Crystal	Space group	Method	Formation enthalpy [eV per atom]
potassium silver phosphide (K3Ag3P2)	R-3m, #166	r²SCAN+rVV10	-0.4